r2SCAN+rVV10 run on amorphous InGaZnO4, reaction In-O + H2O → In-OH + H-O of one molecule with one In-O bond, at one 2.13 Å bond picked for a low transition state, with the attacked In bonded to 5 O, and the leaving O to 1 Ga and 2 In at angles of 94° and 120° to the bond, at the transition state (remark: a learned potential made the glass; the attacked bond doesn't fully break) finished: imaginary frequency ωi of the unstable mode in an otherwise rigid glass = 345 1/cm, distance between the attacked In and the leaving O = 2.40 angstrom, distance between the attacked In and the O of the molecule = 2.22 angstrom, internuclear distance r from the transferred H to the O of the attacking molecule = 1.26 angstrom, interatomic distance between the departing O and the migrating H = 1.13 angstrom
ωB97M-V//ωB97X-D3(BJ) run on gaseous Mo(EtCp)(CO), name: carbonyl(ethylcyclopentadienyl)molybdenum (remark: not checked against measurements; a ground state's spin is unsure) finished: electron affinity (adiabatic) = 0.66 eV, VDE (anion) = 0.76 eV
LDA run on ZrO2 (polar orthorhombic Pca2₁) doped with Cr on 6.25% of the cation sublattice and charge-balanced by vacancies on 1.56% of O sites, 0 GPa, Zr30Cr2O63 quasirandom supercell, single configuration, single domain, 1-axis on the long axis, 3-axis on the polarization vector as defined from cubic fluorite (remark: not checked against measurements) finished: piezoelectric tensor component d33 = -4.2 pm/V, piezoelectric tensor component d31 = 0.4 pm/V, piezoelectric tensor component d32 = -2.5 pm/V, piezoelectric tensor component d15 = -0.7 pm/V, piezoelectric tensor component d24 = 8.9 pm/V, d33,f with in-plane substrate clamping, along c = -4.99 pm/V
HSE06 run on magnesium atom replacing molybdenum in a free-standing 2H-MoS2 monolayer (remark: not checked against measurements) finished: neutral-state formation energy with hcp magnesium and body-centred cubic molybdenum as the reference phases = 4.17 eV
scalar-relativistic MP2 run on Sn–Pt pair (neutral atoms, isolated), spin-polarized (unrestricted), lowest state found (remark: unlike r2SCAN's) finished: twice the total spin projection (2S_z) at 1.4 Å = 0.00
r2SCAN run on amorphous In-Ga-Zn-O (In:Ga:Zn = 2:3:1), O atom (bonded to 2 Ga and 1 Zn; 3.32 Å from the defect) at an O vacancy (charge 0; the missing O was bonded to 1 In and 2 Ga; nearest metals In at 1.4 Å, Ga at 2.0 Å, Ga at 2.5 Å, Zn at 3.5 Å and Ga at 3.5 Å) (remark: not checked against measurements; a learned potential made the glass; with the core hole its sign may differ) finished: initial-state ΔBE(O 1s) vs. the O mean in the defect-free film = -0.30 eV, O 1s binding energy shift without final-state effects, relative to the same atom in the absence of the defect = 0.05 eV
r2SCAN+rVV10//rev-vdW-DF2 run on reaction Rh(cod)* → Rh* + cod* on Rh(111), cod: 1,5-cyclooctadiene (remark: this method puts whole depositions too far uphill; the slab's lower magnetic state isn't used) finished: surface reaction energy ΔE, each adsorbate in its own cell = 0.78 eV
CCSD(T)//ωB97X-D3(BJ) run on the gas-phase dissociation SO2F2 → SO2F + F (remark: not checked against measurements) finished: BDE(0 K) = 4.54 eV